Simulation summary

HSE12s predicts that Sn3Ge2C (space group I-4m2) (+1% uniaxial strain along [001]) has a volume per atom of 23.9 Å³ per atom.
PET-OMat-S+D3(BJ) (machine-learned potential) gives trigonal LiGeP (space group P3m1, no. 156) a volume per atom of 17.8 Å³ per atom.